Task: estimate the GGA-PBE result for GaAlNAs (space group P3m1) (under -1% of biaxial strain in the (0001) plane (on the ordered crystal's own axes)).
Answer: electronic density of states near the Fermi level (within about 0.4 eV) 0.147 states/eV per atom

Task: estimate the r2SCAN meta-GGA result for ordered Sn₀.₁₂₅Si₀.₃₇₅Ge₀.₅ (space group P3m1) (remark: doubtful).
Answer: electronic density of states near the Fermi level (within about 0.4 eV) 0.078 states/eV per atom